First-principles data

When the band of the antisymmetric Hf-Cl stretch of Cl bonded to Hf (one mode per cell) at the reacting site after the step Ta-O-H* + HfCl4 → Ta-O-HfCl3* + HCl (earlier: TaCl5 binds at O-H and loses Cl as HCl, then H2O replaces the grafted group's Cl with OH, releasing HCl (four times)) on α-cristobalite SiO2(101) surface with 4.9 single silanol groups per nm² (1.6 nm² surface cell) is calculated with rev-vdW-DF2 (remark: such values missed their lab check in r2SCAN+rVV10; the product may have lower forms; less sure, as it couples to atoms that were held), the harmonic normal-mode frequency is 321 cm⁻¹.